First-principles data

Calculations on a neutral vacant copper site in Al$_{3}$Cu$_{2}$Ir in P4/mmm (24-atom cell, from the pure elements) with r2SCAN+SOC yield a defect formation enthalpy ΔH$_{f}$ of 0.21 eV.
With vdW-DF3-opt1, we obtain for the (100) surface plane of Ruddlesden-Popper Cd$_{2}$Rb$_{3}$Cl$_{7}$ (7.8 Å film) (remark: doubtful: it includes the strain energy of another functional's geometry) a specific surface energy of 0.26 J/m².
Calculations on the (100) surface of BeCN2 in I-4m2 (8.9 Å film) with r2SCAN+rVV10 yield an IP of 6.28 eV.
With r²SCAN, we obtain for palladium substituting for nickel (next to 4 Fe, 4 Mn and 4 Ni) in Ni$_{3}$Fe$_{3}$Mn$_{2}$ in P4mm (1 in 12) an electronic DOS in a window of about ±0.4 eV centered on the Fermi energy of 0.614 states/eV per atom, a near-E$_{F}$ spin polarization of -49.18 %, a total magnetization of the cell of 71.26 μ_B and a largest local spin magnetic moment μ$_{spin}$ of 3.698 μ_B.